## ordered Sc0.6In0.4N, film with its surfaces parallel to the (100) planes, roughly 9 Å in thickness, corresponding to a {211} face of the cubic parent
DFT-PBE results
E_vac − E_VBM: 3.65 eV

## trigonal CdS2Se2Zn3(11-20) in P3m1, film 8.0 angstroms in thickness
revPBE results
E_vac − E_VBM: 5.82 eV

## trigonal ordered AlAs0.5P0.5(11-20) in P3m1, film 9.9 angstroms in thickness
DFT-PBE results
E_vac − E_VBM: 5.56 eV

## ferroelectric LiNbO3(11-20) in R3c, film 5.1 angstroms in thickness
DFT-PBE results
E_vac − E_VBM: 6.76 eV

## monoclinic InGaO3 in C2/m, (100) surface, 19.0 Å film
HSE06@PBE results
E_vac − E_VBM: 7.91 eV

## cubic Ag2O(111) in Pn-3m, film 8.3 angstroms in thickness
DFT-PBE results
E_vac − E_VBM: 5.15 eV

## monoclinic KSb2(010) in C2/m, film 6.3 angstroms in thickness
DFT-PBE results
E_vac − E_VBM: 2.50 eV

## rutile SnO2 in P42/mnm, (001) surface, 4.9 Å film
DFT (LDA) results
E_vac − E_VBM: 6.32 eV
observed: SnO2 (P42/mnm): ionisation energy 7.9 eV